Compound; System; Functional; Remark; Result
F(ads) on the Mo (111) facet; 3 F adatoms per cell (5.8 nm⁻²), the most weakly bound one in its preferred site while the rest remain adsorbed; rev-vdW-DF2; metastable, as a structure with another adatom moved lies lower; "ν_min(F) (lowest of 3 modes, fixed host) 102 cm⁻¹; middle of three vibrational eigenfrequencies with only the F atom free to move 195 cm⁻¹; frozen-host frequency of the hardest of the three vibrational modes of the fluorine atom 396 cm⁻¹"
Si-terminated PtSi(011) with F at the transition state for inward diffusion; axes b < a < c, the most weakly bound atom of an adsorbed layer of 10.1 F atoms/nm² (8 per cell), with the others left on the surface, between its most stable site on the surface and that up to 2.37 Å deep; rev-vdW-DF2; "the layer reconstructs the surface, and other reconstructions may be lower; the saddle leads to a state with a displaced host atom; the saddle leads to a state with another adatom moved"; "smaller of the two fluorine normal-mode frequencies transverse to the reaction path with the host immobilized 220 cm⁻¹; F local vibrational mode (LVM) frequency, higher of two normal to the migration path, host frozen 493 cm⁻¹"